Calculated properties

| Compound | Case | Method | Remark | Result |
|---|---|---|---|---|
| wz-GaN with a cation-site La concentration of 41.7% | zero pressure, one Ga28La20N48 SQS, single-domain state | DFT (LDA) | the same calculation in r2SCAN+rVV10 missed its lab check | piezoelectric constant d33,f of a clamped film (along c) 7.62 pm/V |
| Ti-substituted Pca2₁ ZrO2, 6.25% of cation sites | film orientation (111), biaxial strain +3%, alloy model: one Zr30Ti2O64 SQS, domain state: single, tensor axes: 1 = long axis, 3 = P direction from the fluorite reference | DFT (LDA) | not checked against measurements | piezoelectric constant d33,f of a clamped film (along its normal) 6.62 pm/V |
| polar orthorhombic (Pca21) ZrO2 with Y on 12.5% of the cation sites and Mo on 6.25% of the cation sites | stress-free, one quasi-random Zr26Y4Mo2O64 cell, single domain, axis 1 the long one and 3 along the polarization as counted from fluorite | DFT (r2SCAN) | not checked against measurements | piezoelectric constant d33,f of a clamped film (along c) -5.80 pm/V |
| wz-Al0.75Sc0.25N with a cation-site La concentration of 16.7% | (0001) film, equibiaxial strain -2%, one SQS realization (Al28Sc12La8N48), single polarization domain | DFT (LDA) | the same calculation in r2SCAN+rVV10 missed its lab check | piezoelectric constant d33,f of a clamped film (along its normal) 6.68 pm/V |
| polar orthorhombic (Pca21) ZrO2 with Mg on 3.12% of the cation sites and compensating vacancies on 1.56% of the O sites | (001) film at -3% biaxial strain, one quasi-random Zr31MgO63 cell, single domain, axis 1 the long one and 3 along the polarization as counted from fluorite | DFT-PBEsol | not checked against measurements; functionals disagree widely | piezoelectric constant d33,f of a clamped film (along its normal) -0.57 pm/V |
| wurtzite GaN | (0001) film at +3% biaxial strain, single domain | r²SCAN+rVV10 | not checked against measurements | piezoelectric constant d33,f of a clamped film (along its normal) 3.33 pm/V |
| polar orthorhombic (Pca21) Hf0.5Zr0.5O2 with Sr on 6.25% of the cation sites and compensating vacancies on 3.12% of the O sites | (001) film at -2% biaxial strain, one quasi-random Hf15Zr15Sr2O62 cell, single domain, axis 1 the long one and 3 along the polarization as counted from fluorite | DFT (LDA) | not checked against measurements; functionals disagree widely | piezoelectric constant d33,f of a clamped film (along its normal) -3.46 pm/V |
| polar orthorhombic (Pca21) ZrO2 with Ba on 3.12% of the cation sites and compensating vacancies on 1.56% of the O sites | (001) film at -1% biaxial strain, one quasi-random Zr31BaO63 cell, single domain, axis 1 the long one and 3 along the polarization as counted from fluorite | DFT (r2SCAN) | not checked against measurements | piezoelectric constant d33,f of a clamped film (along its normal) -3.02 pm/V |
| Hf0.5Zr0.5O2 (polar orthorhombic Pca2₁) doped with Gd on 6.25% of the cation sublattice and charge-balanced by vacancies on 1.56% of O sites | film orientation (001), biaxial strain +1%, alloy model: one Hf15Zr15Gd2O63 SQS, domain state: single, tensor axes: 1 = long axis, 3 = P direction from the fluorite reference | DFT (r2SCAN) | not checked against measurements | piezoelectric constant d33,f of a clamped film (along its normal) -4.59 pm/V |
| wz-AlN with a cation-site Gd concentration of 8.33% | (0001) film, equibiaxial strain 0%, one SQS realization (Al44Gd4N48), single polarization domain | r²SCAN+rVV10 | this method missed its lab check | piezoelectric constant d33,f of a clamped film (along its normal) 4.82 pm/V |
| polar orthorhombic (Pca21) ZrO2 with Er on 6.25% of the cation sites and compensating vacancies on 1.56% of the O sites | (001) film at -2% biaxial strain, one quasi-random Zr30Er2O63 cell, single domain, axis 1 the long one and 3 along the polarization as counted from fluorite | r²SCAN+rVV10 | not checked against measurements; functionals disagree widely | piezoelectric constant d33,f of a clamped film (along its normal) -2.30 pm/V |
| polar orthorhombic (Pca21) ZrO2 | (111) film at +2% biaxial strain, single domain, axis 1 the long one and 3 along the polarization as counted from fluorite | DFT-PBEsol | not checked against measurements | piezoelectric constant d33,f of a clamped film (along its normal) -0.85 pm/V |
| O-deficient orthorhombic Pca2_1 HfO2 with uncompensated vacancies on 1.56% of the O sites | Hf32O63 supercell, 0% biaxial strain in the (111) film plane, monodomain, long axis in direction 1 and fluorite-referenced polarization in direction 3 | DFT (r2SCAN) | not checked against measurements | piezoelectric constant d33,f of a clamped film (along its normal) -1.77 pm/V |
| wurtzite GaN with Er on 50% of the cation sites | stress-free, one quasi-random Ga24Er24N48 cell, single domain | r²SCAN+rVV10 | this method missed its lab check | piezoelectric constant d33,f of a clamped film (along c) 14.48 pm/V |
| ZrO2 (polar orthorhombic Pca2₁) doped with Be on 3.12% of the cation sublattice and charge-balanced by vacancies on 1.56% of O sites | no applied stress, random alloy modelled by one Zr31BeO63 SQS, single-domain, axis convention: 1 the longest axis, 3 parallel to P on the fluorite-referenced branch | DFT (LDA) | not checked against measurements | piezoelectric constant d33,f of a clamped film (along c) -9.89 pm/V |
| HfO2 (polar orthorhombic Pca2₁) doped with Be on 3.12% of the cation sublattice and charge-balanced by vacancies on 1.56% of O sites | film orientation (001), biaxial strain -2%, alloy model: one Hf31BeO63 SQS, domain state: single, tensor axes: 1 = long axis, 3 = P direction from the fluorite reference | DFT (LDA) | not checked against measurements | piezoelectric constant d33,f of a clamped film (along its normal) -3.44 pm/V |
| wurtzite GaN with La on 33.3% of the cation sites | (0001) film at +3% biaxial strain, one quasi-random Ga32La16N48 cell, single domain | DFT (LDA) | the same calculation in r2SCAN+rVV10 missed its lab check | piezoelectric constant d33,f of a clamped film (along its normal) 6.40 pm/V |
| Ti-substituted Pca2₁ Hf0.5Zr0.5O2, 6.25% of cation sites | film orientation (111), biaxial strain +2%, alloy model: one Hf15Zr15Ti2O64 SQS, domain state: single, tensor axes: 1 = long axis, 3 = P direction from the fluorite reference | DFT (r2SCAN) | not checked against measurements | piezoelectric constant d33,f of a clamped film (along its normal) -2.00 pm/V |
| wz-ZnO with a cation-site Mg concentration of 66.7% | (0001) film, equibiaxial strain -1%, one SQS realization (Mg32Zn16O48), single polarization domain | DFT (r2SCAN) | the same calculation in r2SCAN+rVV10 missed its lab check | piezoelectric constant d33,f of a clamped film (along its normal) 7.28 pm/V |
| wz-Al0.67Sc0.33N with a cation-site B concentration of 16.7% | (0001) film, equibiaxial strain 0%, one SQS realization (Al24Sc16B8N48), single polarization domain | DFT (LDA) | the same calculation in r2SCAN+rVV10 missed its lab check | piezoelectric constant d33,f of a clamped film (along its normal) 15.41 pm/V |
| Hf0.5Zr0.5O2 (polar orthorhombic Pca2₁) doped with Lu on 6.25% of the cation sublattice and charge-balanced by vacancies on 1.56% of O sites | film orientation (111), biaxial strain -2%, alloy model: one Hf15Zr15Lu2O63 SQS, domain state: single, tensor axes: 1 = long axis, 3 = P direction from the fluorite reference | DFT (r2SCAN) | not checked against measurements | piezoelectric constant d33,f of a clamped film (along its normal) -3.16 pm/V |
| Hf0.5Zr0.5O2 (polar orthorhombic Pca2₁) doped with La on 6.25% of the cation sublattice and charge-balanced by vacancies on 1.56% of O sites | film orientation (111), biaxial strain +2%, alloy model: one Hf15Zr15La2O63 SQS, domain state: single, tensor axes: 1 = long axis, 3 = P direction from the fluorite reference | DFT (r2SCAN) | not checked against measurements | piezoelectric constant d33,f of a clamped film (along its normal) -1.98 pm/V |
| wz-GaN with a cation-site Y concentration of 33.3% | (0001) film, equibiaxial strain +2%, one SQS realization (Ga32Y16N48), single polarization domain | DFT (r2SCAN) | the same calculation in r2SCAN+rVV10 missed its lab check | piezoelectric constant d33,f of a clamped film (along its normal) 10.49 pm/V |
| wz-AlN with a cation-site B concentration of 4.17% | (0001) film, equibiaxial strain +2%, one SQS realization (Al46B2N48), single polarization domain | DFT (r2SCAN) | the same calculation in r2SCAN+rVV10 missed its lab check | piezoelectric constant d33,f of a clamped film (along its normal) 5.51 pm/V |